{"formula": "Sr3Mg", "sg": "P4/mmm, #123", "xc": "r²SCAN", "distance between the nearest strontium and magnesium atoms [Å]": 3.64, "shortest Sr–Sr distance [Å]": 4.13}
{"formula": "Sc2Co2Zn", "sg": "C2/c", "xc": "r²SCAN", "shortest Co–Co distance [Å]": 2.21, "distance between the nearest cobalt and zinc atoms [Å]": 2.47, "distance between the nearest scandium and cobalt atoms [Å]": 2.65}
{"formula": "La2AgAlSe5", "sg": "Cmc2_1, #36", "xc": "r²SCAN+rVV10", "distance between the nearest aluminum and selenium atoms [Å]": 2.38, "distance between the nearest silver and selenium atoms [Å]": 2.63, "distance between the nearest lanthanum and selenium atoms [Å]": 2.94}
{"formula": "Cs4Ag3NpBr12", "sg": "Im-3m, #229", "xc": "r²SCAN+U", "distance between the nearest neptunium and bromine atoms [Å]": 2.74, "distance between the nearest silver and bromine atoms [Å]": 2.79, "distance between the nearest cesium and bromine atoms [Å]": 3.95}
{"formula": "Li3(NH3)12AsSe4", "sg": "I-43m", "xc": "r²SCAN+rVV10", "distance between the nearest nitrogen and hydrogen atoms [Å]": 1.02, "distance between the nearest lithium and nitrogen atoms [Å]": 2.09, "distance between the nearest arsenic and selenium atoms [Å]": 2.32}
{"formula": "KH4Cl5", "sg": "I4_1/a, #88", "xc": "r²SCAN", "distance between the nearest hydrogen and chlorine atoms [Å]": 1.34, "distance between the nearest potassium and chlorine atoms [Å]": 3.29}
{"formula": "Sc8GeSe4S3", "sg": "R-3m, #166", "xc": "r²SCAN", "distance between the nearest scandium and sulfur atoms [Å]": 2.59, "distance between the nearest scandium and germanium atoms [Å]": 2.62, "distance between the nearest scandium and selenium atoms [Å]": 2.76}
{"formula": "C10H8I4N2Pd", "sg": "P2_1/c, #14", "xc": "r²SCAN+rVV10", "distance between the nearest hydrogen and carbon atoms [Å]": 1.08, "distance between the nearest nitrogen and carbon atoms [Å]": 1.34, "shortest C–C distance [Å]": 1.38, "distance between the nearest nitrogen and palladium atoms [Å]": 2.02, "distance between the nearest carbon and iodine atoms [Å]": 2.10, "distance between the nearest palladium and iodine atoms [Å]": 2.62}
{"formula": "Ir2PtB2", "sg": "I4/mmm", "xc": "r²SCAN", "shortest B–B distance [Å]": 2.01, "distance between the nearest iridium and boron atoms [Å]": 2.12, "shortest Pt–Pt distance [Å]": 2.84}
{"formula": "SrGe5Br12", "sg": "C2/m", "xc": "r²SCAN+rVV10", "distance between the nearest germanium and bromine atoms [Å]": 2.81, "distance between the nearest strontium and bromine atoms [Å]": 3.01}
{"formula": "Ti4NbC3N2", "sg": "R-3m", "xc": "r²SCAN", "distance between the nearest titanium and carbon atoms [Å]": 2.13, "distance between the nearest titanium and nitrogen atoms [Å]": 2.16, "distance between the nearest niobium and carbon atoms [Å]": 2.22}
{"formula": "RbTlCaF4", "sg": "I4mm, #107", "xc": "r²SCAN", "distance between the nearest calcium and fluorine atoms [Å]": 2.21, "distance between the nearest thallium and fluorine atoms [Å]": 2.54, "distance between the nearest rubidium and fluorine atoms [Å]": 2.69}
{"formula": "ScZr2Al", "sg": "I-4m2, #119", "xc": "r²SCAN", "distance between the nearest scandium and zirconium atoms [Å]": 3.05, "distance between the nearest zirconium and aluminum atoms [Å]": 3.05}
{"formula": "Li2SrOsCl8", "sg": "P-1, #2", "xc": "r²SCAN+rVV10", "distance between the nearest osmium and chlorine atoms [Å]": 2.29, "distance between the nearest lithium and chlorine atoms [Å]": 2.34, "distance between the nearest strontium and chlorine atoms [Å]": 2.81}
{"formula": "GdCo2In", "sg": "Pmma", "xc": "r²SCAN", "shortest Co–Co distance [Å]": 2.44, "distance between the nearest gadolinium and cobalt atoms [Å]": 2.73, "distance between the nearest cobalt and indium atoms [Å]": 2.81}
{"formula": "V4FeRu5", "sg": "P4/mmm, #123", "xc": "r²SCAN", "distance between the nearest vanadium and ruthenium atoms [Å]": 2.53, "distance between the nearest iron and ruthenium atoms [Å]": 2.61}